DFT results

Compound & Space group & System & Functional & Remark & Result & expt. \\
\hline
indium nitride & P6₃/mmc & - & LAK & - & energy relative to wurtzite 412.0 meV atom⁻¹ & - \\
ordered Ge₀.₅₆₂₅Si₀.₄₃₇₅ & Cm & - & r²SCAN & - & average nearest-neighbor distance at the 4-coordinate Ge site 2.418 Å & - \\
Na₂KSbBr₆ & P4/m & - & r²SCAN+rVV10 & - & electron band mass 0.19 m₀ & - \\
VFeAu₂F₇ & Imma & - & r²SCAN & - & largest single-site spin moment (m_max) 3.830 Bohr magnetons & - \\
TaSi & Cmmm & - & GGA-PBE & - & DOS near EF (about ±0.2 eV) 0.410 states/eV per atom; ⟨vF⟩ 8.305 10⁵ m/s & - \\
SrAg2As2 & I4/mmm & - & MACE-MPA-0 (machine-learned potential) & - & average volume per atom 22.7 Å3/atom & - \\
YTaAg3Ga3 & P-4m2 & +1.5% biaxial strain in the (110) plane & GGA-PBE & doubtful & DOS near EF (about ±0.2 eV) 0.524 states/eV per atom & - \\
strontium titanate & R3m & - & GGA-PBE & - & S-wave velocity of the polycrystalline material 3.372 km s⁻¹; θD from the mean sound velocity 486.0 K & SrTiO3 (perovskite, Pm-3m): transverse speed of sound = 4.77 km/s (isotropic aggregate), Debye temperature = 689.6 K (298 K, from elastic constants, from room-temperature elastic constants) \\
TiLa₂CaO₆ & P2₁/c & ε_[010] = -1.5%, uniaxial & LDA & - & electron band mass 1.50 m₀ & - \\
Al₅GaN₆ & P3m1 & - & LDA & - & calculated minimum direct band gap 3.615 eV & - \\
strontium stannate & Pm3̄m & keeping the BaSnO₃ lattice & PET-OMAD-S (machine-learned potential) & - & arithmetic mean of the Voigt and Reuss shear moduli 81.00 GPa; Hill-averaged Young's modulus 198.3 GPa; stiffness matrix element C11 241.1 GPa; stiffness matrix element C12 59.38 GPa; stiffness matrix element C44 75.01 GPa; ν (Hill average) 0.224 & - \\
VNaKF₆ & F4̄3m & (001) in-plane biaxial strain of -2% & rSCAN & doubtful: the run may have ended in a false, metastable or unconverged electronic or spin state & DOS near EF (about ±0.2 eV) 0.600 states/eV per atom; spin polarization ratio near the Fermi energy 100 %; largest single-site spin moment (m_max) 0.978 Bohr magnetons & - \\